{"compound": "near-interface O_i at the GaN(1-100)/SiO2 interface", "system": "in amorphous SiO2, 0.7 Å from interface 1, coordinated by 2 Ga and 1 Si in charge state +2 and by 1 Ga and 1 Si in charge state -2", "method": "HISS", "remark": "one site in one model; includes a wider rearrangement of the stack; the defect moves or rebonds away from this site; the same calculation in HSE06 missed its lab check", "defect transition level (+2/+1) above EV of GaN [eV]": 1.36, "defect transition level (+1/0) above EV of GaN [eV]": 1.33}